First-principles data

With LDA, we obtain for Mn5Ga (space group Cmmm, no. 65) (remark: doubtful: it includes the strain energy of another functional's geometry) a ΔHf of -0.04 eV atom⁻¹.
With HSE, we obtain for Hf3Ti3MoW2Cu3 (space group Imm2, no. 44) a ΔHf of 0.06 eV atom⁻¹.
With rVV10, we obtain for GeCl4 (space group I-42m) a ΔHf of -1.06 eV atom⁻¹.
With r2SCAN+rVV10+SOC, we obtain for CsTlTaSI5 (space group Imm2, no. 44) a ΔHf of -1.13 eV atom⁻¹.